Calculated properties

Crystal  Symmetry  Functional  r2SCAN gap without SOC [eV]
rhombohedral thallium indium aluminum fluoride Tl₂InAlF₆  R-3  DFT-r2SCAN  3.09